Simulation summary

formula; system; theory; remark; result
an adlayer of atomic Al on Al/Cu-terminated η2-CuAl(001) (axes b < c < a); 1.23 nm² cell; optB88-vdW//rev-vdW-DF2; not checked against measurements; "adsorbate formation energy averaged over the layer, 12.2 nm⁻², taking Al(s) as the zero of energy for Al -0.04 eV; adsorbate formation energy averaged over the layer, 14.6 nm⁻², taking Al(s) as the zero of energy for Al -0.02 eV; adsorbate formation energy averaged over the layer, 17.0 nm⁻², taking Al(s) as the zero of energy for Al 0.01 eV"
O overlayer of adatoms on Al-terminated Ni₂Al₃(101̄1); in-plane cell area 1.21 nm²; optB88-vdW//rev-vdW-DF2; "not checked against measurements; the surface itself rearranges"; "mean formation energy per adsorbate at 6.6 per nm², against O₂(g) -4.67 eV; mean formation energy per adsorbate at 12.4 per nm², against O₂(g) -4.61 eV"
atomic H adsorbed on the Al-terminated (110) surface of D0₂₃ ZrAl₃; in-plane cell area 1.47 nm²; rev-vdW-DF2; "not checked against measurements; the surface itself rearranges"; mean formation energy per adsorbate at 23.8 per nm², against H₂(g) -0.02 eV
Rh(100) surface with a 2,4-pentanedionate adlayer; 1.16 nm² cell, acac: acetylacetonate; rev-vdW-DF2; not checked against measurements; "ΔEf per adsorbate at θ = 0.9 nm⁻² (ref. CH₄(g), H₂O(g), H₂(g)) 3.72 eV; ΔEf per adsorbate at θ = 1.7 nm⁻² (ref. CH₄(g), H₂O(g), H₂(g)) 3.55 eV; ΔEf per adsorbate at θ = 2.6 nm⁻² (ref. CH₄(g), H₂O(g), H₂(g)) 3.85 eV; ΔEf per adsorbate at θ = 3.4 nm⁻² (ref. CH₄(g), H₂O(g), H₂(g)) 4.37 eV; ΔEf per adsorbate at θ = 4.3 nm⁻² (ref. CH₄(g), H₂O(g), H₂(g)) 4.79 eV"